Calculated properties

hybrid DFT (HSE06) run on cubic diamond (C), defect pair of substitutional S and substitutional Ge, spin-1/2 center with charge -1, near-Cs symmetry finished: combined contribution of all carbon atoms to the net spin magnetisation = 0.72 electrons, combined contribution of all germanium atoms to the net spin magnetisation = 0.01 electrons, combined contribution of all sulfur atoms to the net spin magnetisation = 0.27 electrons